Simulation summary

Compound	Case	Theory	Remark	log₁₀ of the equilibrium fractional surface coverage of the undissociated molecule at 250 °C, reactions excluded
a-SiO2 with a surface OH coverage of 4.1 per nm²	tetrakis(dimethylamido)hafnium adsorbed on a full inhibitor layer of benzotriazole (bound by benzotriazole + OH* → C6H4N3* + H2O; 2.1 per nm²), 1.45 nm² cell, gas at 10 Pa	transition-state theory on rev-vdW-DF2//r2SCAN+rVV10	not checked against measurements; one patch of a glass that a learned potential made; the slab has a lower form; with estimated vibrations	-8.6